{"formula": "NiPt2Fe", "sg": "P4/mmm", "case": "biaxial ε∥ = +0.5%, (001) plane", "xc": "r2SCAN+rVV10", "density of states within about 0.2 eV of the Fermi level [states/eV per atom]": 0.600, "mean Fermi velocity [10⁵ m/s]": 4.256, "spin polarisation near the Fermi level [%]": -55.24, "largest spin moment on one atom [μB]": 3.449}
{"formula": "ordered In0.25Ga0.75As0.25Sb0.75", "sg": "R3m", "xc": "HSE12", "density of states within about 0.2 eV of the Fermi level [states/eV per atom]": 0.024}
{"formula": "rock-salt scandium monoselenide", "case": "biaxial ε∥ = +1%, (001) plane", "xc": "LAK", "density of states within about 0.2 eV of the Fermi level [states/eV per atom]": 0.649, "mean Fermi velocity [10⁵ m/s]": 6.281, "energy relative to the unstrained cell [meV/atom]": 2.257, "mean in-plane stress, positive in tension [GPa]": 2.127}
{"formula": "Fe3WSi2", "sg": "P4/mmm", "case": "+1.5% strain along the [100] axis, no transverse cell relaxation", "xc": "revTPSS", "density of states within about 0.2 eV of the Fermi level [states/eV per atom]": 0.468}
{"formula": "AlCu", "sg": "P4/mmm", "xc": "LDA+SOC", "density of states within about 0.2 eV of the Fermi level [states/eV per atom]": 0.303}
{"formula": "Tl2Zn", "sg": "I4/mcm", "case": "lattice parameters set to ZnIn2 values", "xc": "v2-sregTM", "density of states within about 0.2 eV of the Fermi level [states/eV per atom]": 0.367}
{"formula": "L12 PdAu3", "sg": "Pm-3m", "xc": "r2SCAN meta-GGA", "remark": "doubtful", "density of states within about 0.2 eV of the Fermi level [states/eV per atom]": 0.278, "mean Fermi velocity [10⁵ m/s]": 9.199}
{"formula": "La2InFeO6", "sg": "R-3", "case": "on the lattice of La2GaFeO6", "xc": "optB86b-vdW", "density of states within about 0.2 eV of the Fermi level [states/eV per atom]": 0.657, "spin polarisation near the Fermi level [%]": -100, "largest spin moment on one atom [μB]": 0.906}
{"formula": "GaHf2C", "sg": "R3m", "xc": "r2SCAN+SOC", "density of states within about 0.2 eV of the Fermi level [states/eV per atom]": 0.243, "mean Fermi velocity [10⁵ m/s]": 6.383}
{"formula": "Co5Rh", "sg": "P4/mmm", "xc": "AM05", "density of states within about 0.2 eV of the Fermi level [states/eV per atom]": 1.322, "spin polarisation near the Fermi level [%]": -53.89, "largest spin moment on one atom [μB]": 1.715}
{"formula": "Co2MnSb", "sg": "Fm-3m", "case": "on the lattice of Co2MnGa", "xc": "DFT-LDA", "density of states within about 0.2 eV of the Fermi level [states/eV per atom]": 1.167, "mean Fermi velocity [10⁵ m/s]": 2.188, "spin polarisation near the Fermi level [%]": -57.38, "largest spin moment on one atom [μB]": 2.909}
{"formula": "Zr2Ge", "sg": "P4/nmm", "xc": "HSE12s", "density of states within about 0.2 eV of the Fermi level [states/eV per atom]": 0.562}
{"formula": "RuB (ruthenium monoboride)", "sg": "Immm", "xc": "DFT (PBEsol)", "density of states within about 0.2 eV of the Fermi level [states/eV per atom]": 0.295, "mean Fermi velocity [10⁵ m/s]": 6.373, "Drude plasma energy (mean over directions) [eV]": 5.812, "resistivity times mean free path, ρλ (mean over directions) [10⁻¹⁶ Ω m²]": 9.976}
{"formula": "Pt2MgSi2", "sg": "C2/m", "xc": "WC", "density of states within about 0.2 eV of the Fermi level [states/eV per atom]": 0.276, "Drude plasma energy (mean over directions) [eV]": 4.424, "resistivity times mean free path, ρλ (mean over directions) [10⁻¹⁶ Ω m²]": 17.91}
{"formula": "NbSe2 (niobium diselenide)", "sg": "P63/mmc", "xc": "rev-vdW-DF2", "density of states within about 0.2 eV of the Fermi level [states/eV per atom]": 0.603}
{"formula": "SbGeSi6", "sg": "R3", "xc": "optB88-vdW", "density of states within about 0.2 eV of the Fermi level [states/eV per atom]": 0.324}